Calculated properties

B solute in (001)-oriented Si (+3.5% strain) in contact with As at Δμ = −0.12 eV by r2SCAN -> surface free energy γ$_{s}$ 0.663 J m-2, clearing threshold in Δμ -0.894 eV, mean surface stress ⟨f⟩ 2.03 N/m, margin to a phase boundary 0.69 eV, ΔE$_{seg}$ 0.0120 eV